Calculated properties

Within MACE-MPA-0 (machine-learned potential), HfO2 in Pa-3 is found to have a formation enthalpy of -3.6 eV/atom. Experimentally, HfO2 (monoclinic, P21/c) has a formation enthalpy of -1144.7 kJ/mol, or -3.9547 eV/atom (298 K).
CdCl6Ge2 in C2/m was studied in rVV10, where its atomic volume equals 26 Å³/atom.
Within DFT-r2SCAN, CrGaNb2O8 in C2/m is found to have a net magnetic moment μ of 0.2 μB/atom.
AsIn4PSb2 in R3m was studied in DFT-PBEsol (remark: without LO-TO splitting), where its highest-frequency Γ mode without LO–TO splitting equals 289 cm-1.
Ca5NbO6 in C2/m was studied in vdW-DF-cx (remark: doubtful: it includes the strain energy of another functional's geometry), where its formation enthalpy equals -2.8 eV/atom.
Within PET-OMAD-S (machine-learned potential), PbS4Sn in I422 is found to have an atomic volume of 22 Å³/atom.
Within PET-MAD-S 1.6+D3(BJ) (machine-learned potential), Cl2CsRb in P4/mmm is found to have a formation enthalpy of -2.3 eV/atom.
Within SCAN+rVV10, ScZnPO in R-3m (remark: doubtful: it includes the strain energy of another functional's geometry) is found to have a formation enthalpy of -1.9 eV/atom.